Calculated properties

Calculations on Li2CaPaF8 (space group I-4) with DFT-r2SCAN yield an electron density of states mass of 30 m_e, an effective density of conduction states at 300 K of 4.2e+21 per cm³, a distance to the next conduction band of its spin of 0.09 eV, a distance to the conduction bottom of the other spin of 0.64 eV, a hole density of states mass of 37 m_e and an effective density of valence states at 300 K of 5.5e+21 per cm³.